Crystal & System & Method & Length of the shortest ruthenium–carbon bond [angstrom] & Largest bonded Ru–C distance [angstrom] & Height z (z = 0 at the top heavy atom of the adsorbate-free surface) [angstrom] \\
\hline
ZrO$_{2}$(-111) (monoclinic, hydroxylated, bridging OH at 4.5 nm⁻²) & Ru atom (bonded to 8 C) of intact adsorbed RuCpEt(CO)2, adsorbed at an areal density of 0.75/nm² & r²SCAN+rVV10 & 1.83 & 2.29 & 2.7 \\